crystal & symmetry & system & functional & remark & E$_f$ [eV per atom] & experimental value \\
\hline
VNbC & P3m1 & - & r2SCAN & - & -0.55 & - \\
In6P5As & Cm & - & WC & doubtful: it includes the strain energy of another functional's geometry & -0.08 & - \\
SiC & Pmm2 & - & rev-vdW-DF2 & - & 0.78 & SiC (phase not stated): formation enthalpy -65.3 kJ/mol (298 K) \\
SnTiCo & P6$_3$/mmc & - & RPBE & doubtful: it includes the strain energy of another functional's geometry & -0.21 & - \\
AlGaB$_2$N$_4$ & Cm & - & PBEsol & - & -0.88 & - \\
TlMnFeF6 & C2/c & - & PBE+U & - & -2.66 & - \\
In$_3$PAs$_2$ & C222$_1$ & - & PBEsol & - & -0.19 & - \\
BaSrHf2S6 & P-6m2 & - & PBE & - & -1.82 & - \\
ordered InP$_{0.25}$As$_{0.75}$ & Amm2 & - & r2SCAN+rVV10 & - & -0.35 & - \\
tetragonal EuNi$_2$As$_2$ & I4/mmm & - & PBE & - & -0.75 & - \\
GeScSbS$_4$ & R3m & - & MACE-MPA-0 (machine-learned potential) & doubtful: it includes the strain energy of another functional's geometry & -0.75 & - \\
ordered WS$_{1.5}$Se$_{0.5}$ & P$\bar{6}$m2 & P$\bar{6}$m2-ordered, unlike-pair fraction 20% & SevenNet-0 (machine-learned potential) & doubtful: it includes the strain energy of another functional's geometry & -0.80 & - \\
B20 MnSi & - & - & SevenNet-l3i5 (machine-learned potential) & - & -0.50 & formation enthalpy -58.62 kJ/mol \\
AgPtCoRu & Pmmm & - & PBEsol & - & 0.41 & - \\
TiTa$_5$C$_2$N$_4$ & Cm & - & PET-OMat-S (machine-learned potential) & - & -0.94 & - \\
In2Sb2Se3Te3 & Imm2 & - & PBEsol & - & -0.18 & - \\
ScGe$_2$SbTe$_5$ & P3m1 & - & LDA & - & -0.41 & - \\
CuAgNiGa & F-43m & - & SevenNet-l3i5 (machine-learned potential) & - & -0.05 & - \\
Ti2MoS2Se4 & P3m1 & - & LAK & doubtful: it includes the strain energy of another functional's geometry & -0.98 & - \\
Ir2NiSi6 & I4/mmm & - & r2SCAN & - & -0.49 & - \\
Al$_2$Co$_2$Ti & I4/mmm & - & PET-OMat-S (machine-learned potential) & - & -0.33 & - \\
HfZr3O8 & P-4m2 & - & MACE-MPA-0 (machine-learned potential) & - & -3.54 & - \\
Sn$_2$Ag$_3$Pd$_3$ & Pmm2 & - & PBEsol & - & -0.27 & - \\
Hf$_3$N$_4$ & I$\bar{4}$3d & - & rev-vdW-DF2 & doubtful: it includes the strain energy of another functional's geometry & -1.78 & - \\
InBN2 & R3m & - & PET-OMAD-S (machine-learned potential) & - & 0.04 & - \\
Zr$_2$SnCaSe$_6$ & P4/mmm & - & SCAN & doubtful: it includes the strain energy of another functional's geometry & -1.03 & - \\
InCu & P4/mmm & input structure: Cmmm, No. 65 & PET-OMAD-S (machine-learned potential) & - & 0.13 & - \\
HfAl$_2$SnO$_6$ & P4/mmm & - & WC & doubtful: it includes the strain energy of another functional's geometry & -2.51 & - \\
Al$_3$PAs$_2$ & P3m1 & - & PBE & - & -0.53 & - \\
Pb$_2$Cs$_2$Br$_3$I$_3$ & Pmmm & - & SCAN & doubtful: it includes the strain energy of another functional's geometry & -1.39 & - \\
ZrSc$_2$BaO$_6$ & P2$_1$/c & - & PBEsol & - & -3.28 & - \\
Ru3Pt2 & P-3m1 & - & MACE-MPA-0 (machine-learned potential) & - & 0.65 & - \\